Formula  Space group  Functional  Result
Ca<sub>5</sub>Pt<sub>4</sub>  C2/m, #12  r²SCAN  d<sub>NN</sub>(Pt–Pt) 2.65 angstrom; nearest-neighbour Ca–Pt distance 2.83 angstrom
As<sub>2</sub>O<sub>8</sub>Pb<sub>3</sub>  R-3m, #166  r²SCAN  m<sub>e</sub>* 0.67 m0
PdAg2Bi  F-43m  r²SCAN  position of the reflectivity dip 440 nm; R at the reflectance dip 54 %
BaNiGa3  I4mm  r²SCAN  mean atomic volume 20.7 Å^3/atom
Mg<sub>2</sub>MnO<sub>8</sub>Ta<sub>2</sub>  C2/c, #15  r²SCAN+U  elastic constant C<sub>11</sub> 227 GPa; elastic constant C<sub>12</sub> 99.4 GPa; elastic constant C<sub>13</sub> 97.6 GPa; elastic constant C<sub>22</sub> 237 GPa; elastic constant C<sub>23</sub> 103 GPa; elastic constant C<sub>33</sub> 271 GPa
Pd<sub>14</sub>TaZr  P4/mmm, #123  r²SCAN  magnitude of C<sub>Q</sub>(Ta) 523 MHz; Ta NQR frequency ν<sub>NQR</sub> (highest line) 112 MHz
AuGa<sub>4</sub>Rh<sub>5</sub>  P4/mmm, #123  r²SCAN  imaginary part of the interband dielectric function at 3 eV 13; imaginary part of the interband dielectric function at 5 eV 4.9
Ir<sub>3</sub>Li  Imm2, #44  r²SCAN  absorption cross section per unit volume of a small sphere in water from 400 to 700 nm 8.1 μm²/μm³; absorption cross section per unit volume of a small sphere in water from 700 to 1350 nm 3.1 μm²/μm³
Tl2Hg3S4  C2/c  r²SCAN+rVV10  m<sub>h</sub>* (5° from c) 0.87 m0; hole eff. mass (b direction) 0.96 m0; m<sub>h</sub>* (5° from a*) 1.2 m0
ZrPt  Cmcm  r²SCAN  real part of the dielectric function at 633 nm -1.6; imaginary part of the dielectric function at 633 nm 17
Cs4ZnSb2  R-3m  HSE  calculated bandgap 1.54 eV
CuNi<sub>5</sub>Sc<sub>6</sub>  Cmmm, #65  r²SCAN  mean atomic volume 15.8 Å^3/atom